Calculated properties

Task: estimate the r²SCAN+rVV10 result for a free-standing (112) film of 8 cation layers cut from tetragonal (P42/nmc) HfO2 (indexed on a 3.6 × 3.6 × 5.2 Å cell, with 1 HF taken up on each face per 36 Å² cell) (remark: not checked against measurements; it may have no barrier to the lower form; sensitive to the arrangement of H; only metastable; the k-mesh can miss a band edge).
Answer: ionisation energy I (mean of top and bottom faces) 8.34 eV, χ (mean of both faces) 3.49 eV and computed energy band gap (counting any surface states) 4.85 eV

Task: estimate the one-shot HSE06 on r²SCAN+rVV10 orbitals and geometries result for a free-standing (001) film of 6 cation layers cut from monoclinic (P21/c) ZrO2 (at +3% biaxial strain, bare) (remark: this method missed its lab check; the k-mesh can miss a band edge).
Answer: IE from the bulk valence band edge (two-face mean) 8.12 eV

Q: What does r²SCAN+rVV10 give for a free-standing (010) film of 4 cation layers cut from antipolar orthorhombic (Pbca) Hf0.5Zr0.5O2 (indexed on a 10.0 × 5.2 × 5.1 Å cell, Hf and Zr in alternate planes, bare) (remark: not checked against measurements; the k-mesh can miss a band edge)?
A: The ionisation energy I (mean of top and bottom faces) is 8.16 eV, the χ (mean of both faces) is 4.47 eV and the computed energy band gap (counting any surface states) is 3.69 eV.